Computed values

SiCl₄ on α-SiO₂(0001) (quartz) with 9.7 F/nm² (undissociated, 0.70 molecules/nm²) was studied in r²SCAN+rVV10 (remark: not checked against measurements), where its adsorption energy (negative if bound) equals -0.30 eV.